Compound & Space group & Theory & E$_f$ [eV atom⁻¹] \\
\hline
CuPdHf & #129 & r2SCAN & -0.52 \\